DFT results

compound, case, theory, remark, "binding energy of N relative to a free N atom (positive if bound), charge state +2 before and after binding [eV]", "nitrogen binding energy (positive when bound, relative to the free atom) for E_F at the top of the valence band of amorphous Al2O3 [eV]"
"missing O atom with N added, near the boundary of amorphous Al2O3 on amorphous SiO2", "z = 0.6 Å into amorphous Al2O3, with z = 0 at interface 1", hybrid DFT (HSE06), one site in one model; a lower structure may be missing; an unsure charge correction; not checked against measurements, 2.54, 2.54